DFT results

CrNi5 [Cmmm]
functional: DFT (r2SCAN)
magnetic moment: 0.8 μB per atom

Fe6PbSi [P4/mmm]
functional: DFT (r2SCAN)
remark: doubtful: it relaxed to a cell whose proportions differ from the given one's by over 8%
magnetic moment: 1.9 μB per atom

MoTeS4 [P2/m], +2% (100) biaxial strain
functional: HSEsol
magnetic moment: 0.3 μB per atom

Fe7Ga [I4/mmm]
functional: hybrid DFT (HSE06)
magnetic moment: 2.5 μB per atom

TaVPd10 [C2/m], lattice fixed to that of HfTaPd10
functional: DFT (r2SCAN)
magnetic moment: 0.1 μB per atom

EuRhGa [P4/nmm]
functional: DFT (r2SCAN)
magnetic moment: 2.4 μB per atom

VAu [P4/nmm], on the lattice of TiAu
functional: LAK
magnetic moment: 0.6 μB per atom

Ni3Ag [Pm-3m]
functional: WC
magnetic moment: 0.4 μB per atom

Cu2CoBr4 [I-42m]
functional: PBEsol+U+SOC
magnetic moment: 0.4 μB per atom

Pd2Co3 [I4/mmm]
functional: BEEF-vdW
magnetic moment: 1.2 μB per atom

V3Mo3Au2 [R32]
functional: optB88-vdW
magnetic moment: 0.2 μB per atom

VFePtPd [I-4m2]
functional: DFT (LDA)
remark: doubtful
magnetic moment: 0.4 μB per atom

L10 PtMn, +2.25% (110) biaxial strain
functional: TM
magnetic moment: 0.0 μB per atom

NbCrC2 [P4/mmm]
functional: DFT (PBEsol)
magnetic moment: 0.4 μB per atom

Pt2CoIn [P4/mmm], lattice fixed to that of Pt2AuIn
functional: WC
magnetic moment: 0.5 μB per atom

cubic perovskite calcium ferrate(IV) [Pm-3m]
functional: WC
magnetic moment: 0.7 μB per atom